We ran TASK on As on Ga's site near the interface of Al2O3 on As-terminated In0.5Ga0.5As(001) (2.2 Å into the In0.5Ga0.5As from interface 2, the lower As-terminated (001) face of In0.5Ga0.5As against Al2O3, at a site bonded to 4 As) (remark: one site in one model; includes a wider rearrangement of the stack; the same calculation in HSE06 missed its lab check) and found that its defect transition level (+2/+1) above EV of In0.5Ga0.5As is 0.06 eV.